[r²SCAN] a-InGaO (In:Ga = 1:2), O atom (bonded to 2 In and 1 Ga; 3.34 Å from the defect) at interstitial H (charge +1; as a hydroxyl; nearest metals In at 2.5 Å, In at 2.5 Å, In at 2.7 Å, Ga at 2.7 Å and Ga at 2.7 Å) (remark: such values missed their lab check; a learned potential made the glass): ¹⁷O NMR quadrupolar coupling parameter C_Q = 5.51 MHz, η (EFG) = 0.42
[DD-RSH-CAM] α-SnO (space group P4/nmm), point defect Nb_Sn (remark: an unsure finite-size correction; this method missed its lab check on levels): ZPL position for hole capture by a center of charge +1 = 0.32 eV
[r²SCAN] O vacancy near the interface of orthorhombic HfO2(100) on amorphous SiO2, 5.8 Å into the orthorhombic HfO2 from interface 1, total charge +1, reaction: H in the O vacancy → the vacancy + H on a nearby anion (remark: one path at one site in one model; not checked against measurements): E_a (forward) = 2.95 eV
[transition-state theory on r2SCAN+rVV10 with PBEsol's prefactor] Nb monomer at a close-packed step on Ta(110) (remark: this method missed its lab check on barriers; the slab's magnetism may be an artefact; the prefactor is assumed, and may be tenfold off): single-path rate of adatom descent at the step via atomic exchange at 25 °C = 520000 s⁻¹, single-path rate of adatom descent at the step via atomic exchange at 100 °C = 1.1e+07 s⁻¹, single-path rate of adatom descent at the step via atomic exchange at 250 °C = 3.5e+08 s⁻¹, single-path rate of adatom descent at the step via atomic exchange at 400 °C = 2.4e+09 s⁻¹
[HSE] monoclinic ZrO2, Sc_Zr-C_O, in its lowest form at each charge (remark: the pair may not be bound; its two charges lie on unlike sites or axes; not checked against measurements): (+/3-) defect level above the top of the valence band = 3.36 eV, d(E_T − E_V)/dp, +1/-3 level = 9 meV/GPa, pressure coefficient of E_C − ε(+1/-3) = -13 meV/GPa
[optB88-vdW//rev-vdW-DF2] reaction Rh(C2H4)2(Cp)* → Rh(cyclo[CCHCHCHCH])(C2H4)2* + H* on Rh(211) precovered with 7.3 CO per nm², 1.78 nm² cell (remark: the same calculation in rev-vdW-DF2 missed its lab check on clean surfaces' barriers; the clean surface was searched harder than the layer; the clean surface's value is doubtful): transition-state destabilisation relative to the clean surface, both energies referenced to the gas (positive = less stable) = 1.45 eV
[HSE06 (partly with r2SCAN force constants) + T-matrix and Boltzmann transport] 4H-SiC (space group P6_3mc), point defect Ru_C, 4H polytype, quasi-cubic (k) C site, neutral, averaged over directions (remark: the same calculation in r2SCAN missed its lab check; from a small supercell, whose images affect the defect strongly; rough, as it relaxed to another structure than r2SCAN's; that move may be an artifact of one k-point): defect density required to reduce the lattice thermal conductivity by 10% at 300 K = 1.1e+18 per cm³, defect density required to reduce the lattice thermal conductivity by 50% at 300 K = 2.6e+19 per cm³
[r²SCAN] interstitial Co in amorphous Y2Si2O7, charge +2, mean over cells' lowest sites (remark: a learned potential made the glass): net Bader charge of Co = 1.31 e, spin moment of the whole cell (N↑ − N↓) = 3 μ_B
[PBEsol on r2SCAN geometries] La at an W site in a-WSi2, mean over sites (remark: not checked against measurements; a learned potential made the glass): formation energy of the substitutional atom, bulk La and W references = 1.22 eV
[LAK ΔSCF on r2SCAN geometries] a-InGaO (In:Ga = 1:1), Ga atom (with a share of the trapped electrons; neighbours O at 1.88, 1.96, 2.00 and 2.22 Å; nearest metal In at 2.86 Å; 1.57 Å from the defect) at an O vacancy with one H 2.1 Å away (charge -1; as H on metal; the missing O was bonded to 2 In and 1 Ga; the metals nearest to the vacant site are Ga at 1.6 Å, In at 2.0 Å, In at 2.2 Å, In at 3.7 Å and Ga at 3.7 Å) (remark: not checked against measurements; a learned potential made the glass; it may ionize in a larger cell; metals trap two of the electrons, and in HSE06 such forms are almost never as stable as charge +1; without the cell's charged background, about 0.2 eV higher per unit of positive charge): Ga 2p core-level binding energy shift relative to the Ga average in the defect-free film = -0.92 eV
[LAK on r2SCAN geometries] amorphous In-Ga-Zn oxide (In:Ga:Zn = 1:1:4), Ga atom (bonded to 4 O at 1.82 to 1.91 Å), defect-free, quenched sample 6 (remark: such values missed their lab check; a learned potential made the glass): ⁷¹Ga quadrupole coupling constant (C_Q) = 14.6 MHz
[LAK on r2SCAN geometries] a-InGaO (In:Ga = 3:1), O atom (bonded to 4 In; 2.98 Å from the defect) at interstitial H (charge -1; as a hydroxyl; nearest metals In at 2.6 Å, In at 2.6 Å, In at 2.7 Å, In at 2.7 Å and In at 3.1 Å) (remark: such values missed their lab check; a learned potential made the glass; metals trap two of the electrons, and in HSE06 such forms are almost never as stable as charge +1; includes a lasting rearrangement of the glass): ¹⁷O NMR quadrupolar coupling parameter C_Q = 1.82 MHz
[r2SCAN with semicore states] In-Ga-Zn oxide (amorphous, 2:1:1 metal atomic ratio), O atom (bonded to 1 In, 2 Ga and 1 Zn at 1.96 to 2.16 Å), defect-free, quenched sample 8 (remark: such values missed their lab check; a learned potential made the glass; the sign means little, as η is near 1): ¹⁷O NMR quadrupolar coupling parameter C_Q = -1.42 MHz
[r²SCAN] hexagonal Ta2AlC (space group P6_3/mmc), vacancy-mediated Zn diffusion, on Al's site, paired with a vacancy of Al (remark: not checked against measurements): E_b(solute–vacancy), with E_b > 0 for attraction = -0.07 eV
[HSE] interstitial C near the interface of nitrided SiO2 on the polar faces of 4H-SiC, 1.8 Å into the amorphous SiO2 from interface 1, the Si face, (0001), of 4H-SiC against nitrided SiO2, bonded to 1 C + 1 H at charge +2, bonded to 1 C + 2 Si at charge -2 (remark: one site in one model; a metastable level; the defect moves or rebonds away from this site; this method missed its lab check): (+1/0) charge transition level above the VBM of 4H-SiC = 0.51 eV, energy of the 4H-SiC CBM above the +1/0 transition level = 2.63 eV, thermodynamic charge-state transition energy (+1/0) measured from the valence band top of amorphous SiO2 = 3.05 eV, E_c − E(+1/0), amorphous SiO2 = 4.42 eV
[rev-vdW-DF2] bare Al(111), ordered monolayer of the phosphonic acid C6H2F5O3P (R-PO(OH)2 → RPO3H* + ½ H2, R = pentafluorophenyl), 2.9 molecules per nm², 1 per cell (remark: this kind of calculation missed its lab check; such changes were mostly too negative; a thicker slab binds a little more weakly): work-function modification Δϕ due to the coating = -0.34 eV
[B3LYP-D4/C-PCM] first transition state in the aqueous cleavage of the Si-C bond of Si(OSiH3)(OH)2-CH3 (a cluster model of a low-k organosilicate) by F⁻ with NH4⁺, 3 further explicit waters, etchant at 1 mol/L, its parts already together, associative path; at this point: Si-F forms: Si–C_LG distance (LG: leaving group) = 1.857 Å, absolute value of the imaginary frequency = 143 cm⁻¹, silicon–fluorine separation along the forming bond = 2.263 Å, entering group–reaction centre–leaving group angle = 84 °
[r2SCAN+rVV10] mixed H/Cl-terminated Ge(110), made from the one-H-per-top-Ge-atom surface by replacing 2.2 H per nm² with Cl, 1.36 nm² cell (remark: this method missed its lab check on level shifts): E_VBM − E_vac for the upper half of the slab = -5.11 eV, E_CBM − E_vac for the slab's top half = -4.06 eV
[r2SCAN+rVV10] La2Si2O7 glass, reaction La-O + NH3 → La-NH2 + H-O of one molecule with one La-O bond, at one 2.68 Å bond picked as typical, with the attacked La bonded to 7 O, and the leaving O to 1 Si and 3 La at angles of 88°, 102° and 105° to the bond, in the product (remark: a learned potential made the glass; other bonds change too): net charge on the attacked La by Bader partitioning = 2.19 e, QTAIM charge of the leaving O atom = -1.52 e, AIM charge on the nitrogen atom from the reactant molecule = -1.39 e, transferred-H Bader charge = 0.67 e
[HSE06 on r2SCAN geometries] amorphous Ga-Zn oxide (Ga:Zn = 5:1), O atom (bonded to 2 Ga and 1 Zn; 3.74 Å from the defect) at interstitial H (charge -1; as a hydroxyl; nearest metals Zn at 2.2 Å, Ga at 2.6 Å, Ga at 2.7 Å, Ga at 2.8 Å and Ga at 2.9 Å) (remark: such values missed their lab check; a learned potential made the glass; metals trap two of the electrons; includes a lasting rearrangement of the glass): ¹⁷O NMR quadrupolar coupling parameter C_Q = -4.33 MHz
[r²SCAN] a perfect crystal of fcc Cu, pulled normal to (-1-15) at 0 K with the lateral lattice held and no shear, in its smallest cell, which allows no slip: mean lateral stress at the peak normal stress (tension positive) = 16.4 GPa
[GGA-PBEsol] pristine Mo(110) slab, band of the symmetric Mo-N stretch of NH2 bonded to two Mo (2 modes per cell) at the reacting site after the step N2H4 → NH2* + NH2* (N2H4 dissociates at its N-N bond), 1.1 nm² cell (remark: the product may have lower forms): avg. bond length (stretching bonds) = 2.159 Å
[HSE06 on r2SCAN geometries] a-GaZnO (Ga:Zn = 2:1), Zn atom (bonded to 5 O; to 4 O without the defect; 3.29 Å from the defect) at an O vacancy holding two H (charge 0; as two H on metals; the missing O was bonded to 2 Ga and 2 Zn; nearest metals Ga at 2.2 Å, Ga at 2.4 Å, Zn at 2.5 Å, Zn at 2.6 Å and Ga at 3.6 Å) (remark: such values missed their lab check; a learned potential made the glass): ⁶⁷Zn quadrupole coupling constant (C_Q) = -20.0 MHz
[rev-vdW-DF2] SiH2Cl2(ads) on TaSi2(10-12) (Si-term., 3.9 N(CH3)2/nm² preadsorbed), 1.53 nm² cell (remark: an adsorbed state may be short-lived; it may split as it lands): d_Cl–Si of the adsorbed species = 2.06 Å, d_Si–H of the adsorbed species = 1.48 Å